formula & case & functional & remark & result \\
\hline
low quartz (silicon(IV) oxide) & complex formed by an Al atom occupying a Si lattice site and a Zr atom occupying a Si lattice site, net spin 1 μB at charge 0 and 0 μB at charge -1 & HISS & the pair isn't bound at some charges; such values missed their lab check & vertical luminescence energy for conduction-band electron capture, initial defect charge 0 5.02 eV; vertical defect-to-conduction-band transition energy, initial charge -1 8.19 eV; E$_{em}$^vert (h⁺ capture, initial q = -1) 0.78 eV; optical ionization energy (vertical) for hole detrapping from charge 0 3.95 eV \\
ferroelectric orthorhombic hafnium dioxide & complex formed by a F atom occupying an O lattice site and a Zr atom occupying a Hf lattice site, charge 0, spin 1/2, on the O site with 3 Hf at a mean 2.10 Å, about C1 symmetry, nucleus: Hf with 7 O at 2.05 to 2.20 Å, 3.35 Å from the atom with the most spin & PBEsol on HSE06 geometries & the electron may be partly the host's own & integrated spin magnetization in the atom's Voronoi volume 0.053 electrons \\